First-principles data

formula & symmetry & method & cell volume per atom [Å^3/atom] \\
\hline
rhombohedral ordered Sn₁.₅Ge₀.₅O₃ & R3 & rVV10 & 17 \\
rhombohedral Ca₂LaP₂ & R3̄m & HSE06+D3(BJ) & 31 \\
rhombohedral Al₂BInP₄ & R3m & PET-OMat-S (machine-learned potential) & 20 \\
tetragonal Ir₃Si & I4/mcm & DFT-PBEsol & 14 \\